Simulation summary

crystal & symmetry & theory & result \\
\hline
Hg2TeS & I-42d & r²SCAN & net moment 0.00 μB per atom \\
GaO & Pnnm & r²SCAN & density 4.80 g/cm³; energy above competing phases 36 meV/atom \\